compound & space group & system & method & remark & result \\
\hline
tetragonal LuPd₂Si₂ (lutetium palladium silicide) & I4/mmm & - & vdW-DF-cx & - & DOS near E_F (about ±0.4 eV) 0.488 states/eV per atom \\
hexagonal KAuCl₂ (potassium gold chloride) & P6₃/mmc & (112̄0) facet, 9.9 Å film & WC & doubtful: it includes the strain energy of another functional's geometry & surface energy γ 0.13 J m⁻² \\
triclinic RbSnSe₂S & P1̄ & P substitutional on Se (5-fold site), 1 in 12 & MS1 & doubtful: it includes the strain energy of another functional's geometry & substitution energy E_sub 1.22 eV \\
BaIr2BP & I4mm & neutral B-on-P antisite, 25-atom cell, from the pure elements & r2SCAN+SOC & doubtful: it includes the strain energy of another functional's geometry & formation energy E_f 1.02 eV \\
(010) orthorhombic ordered Cs₀.₂Rb₀.₈Br surface & Immm & 10.4 Å film & HSE06 & - & VBM depth below vacuum 6.54 eV \\
BeCu2Br4 & I-42m & (100) surface, 11.2 Å film & sX-LDA & - & calculated band gap E_g 4.31 eV \\
tetragonal BaCu₂InS₄ (barium copper indium sulfide) & I4̄2m & neutral In-on-Ba antisite defect, 32-atom cell & HSE06 & doubtful: the average over energy may be far from the value at the Fermi level itself, and can even change the other way & DOS near E_F (about ±0.4 eV) 0.238 states/eV per atom \\
cubic RuPdAs (ruthenium palladium arsenide) & F4̄3m & - & r2SCAN & - & DOS near E_F (about ±0.4 eV) 0.480 states/eV per atom \\
(010) monoclinic Mg₂Cd₂S₃Se surface & Cm & 8.2 Å film & r2SCAN+D3(BJ)-ATM & - & surface energy γ 0.58 J m⁻² \\
In4Te2SeS & R3m & I substituting for Te (site 2 of 2), 1 in 8 & HSE06+D3(BJ) & - & calculated maximum bandgap in the neighbourhood of the Fermi energy 0.857 eV; calculated HOMO-LUMO gap 0.000 eV \\
triclinic MgPb₃Sn₂Te₆ (magnesium lead tin telluride) & P1̄ & Sb substitutional on Te (next to 3 Pb and 3 Sn), 1 in 18 & LDA & doubtful: it includes the strain energy of another functional's geometry & substitution energy E_sub 0.92 eV \\
tetragonal intermetallic YZn₂Al₂ & I4/mmm & In substitutional on Al, 1 in 10 & LDA & doubtful: it includes the strain energy of another functional's geometry & substitution energy E_sub 0.38 eV \\
monoclinic Sn₃Bi₁₂S₁₉Cl₂ & Cm & close pair & r2SCAN+rVV10 & doubtful & pair binding energy (negative = bound) 0.157 eV \\
Mg3Rh2Zn4 & C2/m & (100) surface, 16.6 Å film & HSE06 & doubtful: it includes the strain energy of another functional's geometry & surface energy γ 1.44 J m⁻² \\
monoclinic ordered TiSe₂.₅S₀.₅ & Pm & - & rev-vdW-DF2 & - & volume 20.7 Å^3/atom \\
trigonal WMoS₂Te₂ & P3̄m1 & - & HSE06 & - & calculated HOMO-LUMO gap 0.000 eV \\